Calculated properties

formula	symmetry	method	ΔHf [eV per atom]
Zn7InN2	#123	MACE-MPA-0 (machine-learned potential)	0.25
Sn3Te2Se	#155	DFT (PBEsol)	-0.21